We ran WC on a 2D form of Mo2SeTe3 (+1% uniaxial strain along a shortest lattice vector, other dimensions held) (remark: doubtful) and found that its E_vac − E_CBM is 4.03 eV.